Computed values

## KCdPuTe3 (space group Cmcm, #63)
r2SCAN+rVV10 results
number of 3p electrons per potassium atom in filled states: 6.0
barycentre of the filled part of the K 3p band referenced to the valence band edge Ev: -14.42 eV
number of 4d electrons per cadmium atom in filled states: 10
barycentre of the filled part of the Cd 4d band referenced to the valence band edge Ev: -8.98 eV
number of 6d electrons per plutonium atom in filled states: 2.2
number of 5f electrons per plutonium atom in filled states: 5.4

## KGe3SbO9 (space group P-6c2, #188)
r2SCAN results
number of 5s electrons per antimony atom in filled states: 0.6
barycentre of the filled part of the Sb 5s band referenced to the valence band edge Ev: -8.19 eV
number of 5p electrons per antimony atom in filled states: 1.1
barycentre of the filled part of the Sb 5p band referenced to the valence band edge Ev: -4.67 eV
number of 2p electrons per oxygen atom in filled states: 5.1
barycentre of the filled part of the O 2p band referenced to the valence band edge Ev: -2.15 eV

## Sn6PTe3S2 (space group C2/m, #12)
r2SCAN+rVV10 results
number of 5s electrons per tin atom in filled states: 1.8
occupied Sn 5s band center relative to the Fermi level: -6.14 eV
number of 5p electrons per tin atom in filled states: 1.9
number of 3p electrons per phosphorus atom in filled states: 3.7
occupied P 3p band center relative to the Fermi level: -3.29 eV
number of 5s electrons per tellurium atom in filled states: 1.8

## beta-Nb3Br8
r2SCAN+rVV10 results
number of 4d electrons per niobium atom in filled states: 4.0
barycentre of the filled part of the Nb 4d band referenced to the valence band edge Ev: -3.06 eV
number of 4p electrons per bromine atom in filled states: 5.2
barycentre of the filled part of the Br 4p band referenced to the valence band edge Ev: -4.28 eV

## Cs2Te2O5 (space group Pbca, #61)
r2SCAN results
number of 5p electrons per cesium atom in filled states: 6.0
barycentre of the filled part of the Cs 5p band referenced to the valence band edge Ev: -6.78 eV
number of 5s electrons per tellurium atom in filled states: 1.3
barycentre of the filled part of the Te 5s band referenced to the valence band edge Ev: -8.18 eV
number of 5p electrons per tellurium atom in filled states: 2.0
barycentre of the filled part of the Te 5p band referenced to the valence band edge Ev: -4.01 eV

## RbK3(TeO3)2 (space group P-3, #147)
r2SCAN results
number of 4p electrons per rubidium atom in filled states: 6.0
barycentre of the filled part of the Rb 4p band referenced to the valence band edge Ev: -9.16 eV
number of 3p electrons per potassium atom in filled states: 6.0
barycentre of the filled part of the K 3p band referenced to the valence band edge Ev: -11.68 eV
number of 5s electrons per tellurium atom in filled states: 1.2
barycentre of the filled part of the Te 5s band referenced to the valence band edge Ev: -7.93 eV

## KTl2In3Cl6 (space group C2/m, #12)
r2SCAN+rVV10 results
number of 3p electrons per potassium atom in filled states: 6.0
barycentre of the filled part of the K 3p band referenced to the valence band edge Ev: -12.74 eV
number of 6s electrons per thallium atom in filled states: 1.9
barycentre of the filled part of the Tl 6s band referenced to the valence band edge Ev: -4.06 eV
number of 6p electrons per thallium atom in filled states: 0.8
number of 5s electrons per indium atom in filled states: 1.9

## Mg2Ag12Ga7 (space group P-3, #147)
r2SCAN results
number of 4d electrons per silver atom in filled states: 9.8
occupied Ag 4d band center relative to the Fermi level: -5.35 eV
number of 4s electrons per gallium atom in filled states: 1.4
occupied Ga 4s band center relative to the Fermi level: -6.51 eV
number of 4p electrons per gallium atom in filled states: 2.6
occupied Ga 4p band center relative to the Fermi level: -3.44 eV

## Y2CoZn3 (space group Cm, #8)
r2SCAN results
number of 4d electrons per yttrium atom in filled states: 2.5
occupied Y 4d band center relative to the Fermi level: -1.95 eV
number of 3d electrons per cobalt atom in filled states: 7.8
occupied Co 3d band center relative to the Fermi level: -2.21 eV
number of 3d electrons per zinc atom in filled states: 9.9
occupied Zn 3d band center relative to the Fermi level: -7.28 eV

## C6O3N6 (space group P2_1, #4)
r2SCAN+rVV10 results
number of 2p electrons per carbon atom in filled states: 2.1
barycentre of the filled part of the C 2p band referenced to the valence band edge Ev: -4.91 eV
number of 2p electrons per oxygen atom in filled states: 3.9
barycentre of the filled part of the O 2p band referenced to the valence band edge Ev: -4.72 eV
number of 2p electrons per nitrogen atom in filled states: 3.1
barycentre of the filled part of the N 2p band referenced to the valence band edge Ev: -3.52 eV

## C10H9NO3 (space group P-1, #2)
r2SCAN+rVV10 results
number of 2p electrons per nitrogen atom in filled states: 3.7
barycentre of the filled part of the N 2p band referenced to the valence band edge Ev: -4.55 eV

## Li2C6H4O8S2·2H2O (space group P-1)
r2SCAN+rVV10 results
number of 1s electrons per hydrogen atom in filled states: 0.4
barycentre of the filled part of the H 1s band referenced to the valence band edge Ev: -7.31 eV
number of 2p electrons per carbon atom in filled states: 2.6
barycentre of the filled part of the C 2p band referenced to the valence band edge Ev: -5.14 eV
number of 2p electrons per oxygen atom in filled states: 4.9
barycentre of the filled part of the O 2p band referenced to the valence band edge Ev: -4.37 eV